{"compound": "Mg5PdIn", "space_group": "P4/mmm", "method": "GGA-PBEsol", "lowest optical phonon at the zone centre (negative if imaginary) [cm⁻¹]": 95.61}
{"compound": "Al2SnO5", "space_group": "Pnnm, orthorhombic", "method": "SevenNet-0+D3(BJ) (machine-learned potential)", "lowest optical phonon at the zone centre (negative if imaginary) [cm⁻¹]": -118.9}